Computed values

* SrGd2Pd6P6 in Immm: PBE+U highest spin moment of any atom 6.900 Bohr magnetons
* Mg₂HgS₂Se in P3m1, in the Cd₂HgS₂Se lattice: DFT (PBEsol) lowest q = 0 optical phonon frequency ν_opt (minus sign if imaginary) 37.80 1/cm